- AlIn₂NP₂ (space group Pm): DFT (LDA) (remark: doubtful: it includes the strain energy of another functional's geometry) E_mix (ref. In₃NP₂ and Al₃NP₂, both Pm) 23.41 meV atom⁻¹